Formula & Space group & System & Theory & Remark & Formation energy relative to that of F's most stable site [eV] \\
\hline
Mo & Im-3m & interstitial F & RPBE & not checked against measurements & 0.51 \\